* RbTlCaBr$_4$ [#107]: r2SCAN+rVV10 principal component of the electric field gradient at the rubidium site -2.54 ×10²¹ V/m², rubidium electric field gradient (EFG) asymmetry parameter 0.00, magnitude of C$_Q$(Rb) 8.18 MHz, highest Rb NQR frequency 4.09 MHz, principal component of the electric field gradient at the thallium site -12.2 ×10²¹ V/m², thallium electric field gradient (EFG) asymmetry parameter 0.00
* C10H10Cl2N2OS [P-1]: r2SCAN+rVV10 C–Cl nearest-neighbor distance 1.73 Å
* Na$_4$(AsO$_4$)(OH) [#62]: r2SCAN meta-GGA average electron effective mass 0.48 m0
* LiTl$_2$PdF$_6$ [#139]: HSE06 hybrid DFT theoretical smallest direct gap 2.19 eV
* TlBa$_2$Ca$_3$Cu$_4$O$_{11}$ [#25]: r2SCAN meta-GGA maximum integrated spin magnetization within an atomic sphere 0.32 μB
* CeMg$_2$H$_7$ [#92]: r2SCAN meta-GGA site-resolved magnetic moment (Ce) 0.92 μB
* CaRh$_6$SiP$_3$ [#187]: r2SCAN meta-GGA mean Bader effective charge Q$_B$ of Ca 1.39 e, mean Bader effective charge Q$_B$ of Rh -0.26 e, mean Bader effective charge Q$_B$ of Si 0.90 e, mean Bader effective charge Q$_B$ of P -0.24 e
* Ti$_5$MoRh$_4$ [#123]: r2SCAN meta-GGA free-carrier plasma energy without interband screening 4.13 eV, minimum Drude plasma frequency over polarization directions 2.21 eV, ħω of the lowest plasmon 11.08 eV, fraction of incident sunlight absorbed by an opaque specimen 41 %, visible transmittance T$_{vis}$ at a film thickness of 10 nm 22 %, energy width ΔE of the hyperbolic window 0.00 eV
* Sc$_2$Rh$_4$ZnSn [#166]: r2SCAN meta-GGA Sc–Rh nearest-neighbor distance 2.63 Å, Rh–Zn nearest-neighbor distance 2.70 Å, Rh–Sn nearest-neighbor distance 2.73 Å
* V$_4$Si$_2$CN [#164]: r2SCAN meta-GGA worst-axis ρ$_{0λ}$ 23.7 ×10⁻¹⁶ Ω m²
* Mg2SiO4 [P-3m1]: r2SCAN meta-GGA average atomic basin volume of magnesium from Bader analysis 4.7 Å³, average atomic basin volume of silicon from Bader analysis 2.8 Å³, average atomic basin volume of oxygen from Bader analysis 15.2 Å³
* CrP3O9 [Cc]: r2SCAN+U 11 component of the elastic stiffness tensor in Voigt notation 139 GPa, 12 component of the elastic stiffness tensor in Voigt notation 43.2 GPa, 13 component of the elastic stiffness tensor in Voigt notation 20.7 GPa, 22 component of the elastic stiffness tensor in Voigt notation 153 GPa, 23 component of the elastic stiffness tensor in Voigt notation 48.6 GPa, 33 component of the elastic stiffness tensor in Voigt notation 112 GPa